First-principles data

* Y5LuTa2O14 (C2/m): PBEsol average nearest-neighbor distance at the 8-coordinate Lu site 2.455 Å